Computed values

Compound & Space group & System & Theory & Result \\
\hline
K₃Ba₂As₃ & I4̄2m & temperature: 300 & Boltzmann equation in PET-MAD, on a structure that the potential relaxed and DFT didn't & average phonon thermal conductivity at 300 K from Boltzmann transport with an ML potential 0.76 W/(m·K); maximum directional lattice thermal conductivity κ_lat at T = 300 K (BTE with MLIP force constants) 0.87 W/(m·K); smallest eigenvalue of κ_lat (ML potential, phonon BTE, T = 300 K) 0.55 W/(m·K); MLIP-based Boltzmann-transport lattice thermal conductivity anisotropy (highest/lowest direction) at 300 K 1.59; mean phonon thermal conductivity κ_ph at 300 K for isotopically pure material (Boltzmann transport, machine-learned force field) 0.77 W/(m·K); mode-averaged relative phonon linewidth ⟨Γ/ω⟩ (MLFF + BTE, 300 K) 2.9 % \\
Cs₂Hg₃PbBi₄ & P4mm & - & r2SCAN+rVV10 & bandwidth of hyperbolic dispersion 0.85 eV; C* 4; color coordinate L* 69; CIELAB a* 4; b* color value (+ yellow, − blue) 1; lowest principal plasma energy 0.63 eV \\
double perovskite Ba₂ScNbO₆ & - & - & r2SCAN, of the electrons alone, at long wavelengths & index of refraction (n) 2.181; birefringence Δn 0.000 \\
Na₃Sm₂(BO₃)₃ & Ima2 & - & PBEsol & density 4.64 g/cm^3 \\